Computed values

PBEsol gives rhombohedral Ga5P3Sb2 (R3m, rhombohedral) (+3% biaxial strain parallel to (11-20), zero out-of-plane strain) (remark: without LO-TO splitting) a highest Γ-point phonon frequency of 328 1/cm. PET-MAD-S 1.6 (machine-learned potential) predicts that WC-type zirconium monosulfide has a lowest zone-center optical phonon frequency (negative if imaginary) of 309.2 1/cm. PBEsol gives tetragonal Ba2HfTaO6 (P4/mmm, tetragonal) a compression modulus of 181 GPa. HSE06 gives BaCdO2 (P3121) (on the lattice of BaZnO2) a calculated bandgap of 3.35 eV. r2SCAN+D3(BJ) predicts that monoclinic PS2 (C2/m, monoclinic) has an atomic volume of 20.4 A^3/atom. r2SCAN+rVV10 predicts that monoclinic AuTlBr4 (C2/m, monoclinic) has a lattice parameter a of 7.725 Å, a unit-cell parameter b of 12.86 Å, a unit cell dimension c of 4.158 Å, a theoretical density of 6.158 g/cm3, an average nearest-neighbor distance ⟨dNN⟩ of 2.606 Å and a lattice angle β of the conventional cell of 109.7 deg. HSE06 gives monoclinic Hf3ZrTa2Nb2Ge4 (C2, monoclinic) a calculated bandgap of 0.00 eV. RPA@r2SCAN gives orthorhombic YSc2AlN4 (Pmmm, orthorhombic) a formation energy per atom of -1.75 eV/atom. HSE06 gives Ba2Mg3In (R-3m) an atomic volume of 33.0 A^3/atom. PBEsol predicts that Sb3Se2 (R-3m) (-3.6% biaxial strain in the (0001) plane, other dimensions held) has a lowest zone-center optical phonon frequency (negative if imaginary) of 54.19 1/cm. optB88-vdW predicts that MgYCuZn (F-43m) (remark: doubtful: it includes the strain energy of another functional's geometry) has a formation energy per atom of -0.34 eV/atom. PBEsol gives monoclinic BaSrMo2O8 (Pm, monoclinic) a modulus of rigidity (Hill average) of 16.42 GPa, an isotropic Young's modulus in the Voigt–Reuss–Hill (VRH) scheme of 43.85 GPa, an ω_max(Γ) of the simulation cell of 910.7 1/cm, an energy of mixing ΔE_mix (reference states: BaMoO4 and SrMoO4, both in space group P21/m) of 10.09 meV per atom, a Poisson's ratio (Voigt–Reuss–Hill average) of 0.336 and a polycrystalline longitudinal sound velocity of 3.755 km/s. PBEsol gives tetragonal TiAg5 (P4/mmm, tetragonal) an atomic volume of 16.6 A^3/atom. HISS predicts that orthorhombic Ni2Al (Cmc21, orthorhombic) has a lowest zone-center optical phonon frequency (negative if imaginary) of 90.00 1/cm. r²SCAN predicts that orthorhombic Mg3SSe2 (Immm, orthorhombic) has a calculated min. direct gap of 2.695 eV. HSE06 predicts that InAlPSb (Pmm2) has a formation energy per atom of -0.34 eV/atom.